## diamond(111), with one H on each top C atom, after adsorbing 1.1 HCl per nm², 0.88 nm² slab cell
r²SCAN+rVV10 results
remark: a rebuilt layer, which a real surface needn't reach; from a provisional projection
mean ICOHP per Cl-C bond, added Cl with 1 C neighbors: -6.42 eV
mean Cl-C bond order (ICOBI) for added Cl bonded to 1 C: 0.85